Simulation summary

* monoclinic HfO$_2$, substitutional Se impurity at the O site (Se$_\text{O}$), threefold-coordinated O site, neutral, Se relaxed away from the lattice site: DFT (r2SCAN) distance of the selenium atom from its nominal lattice position 0.80 Å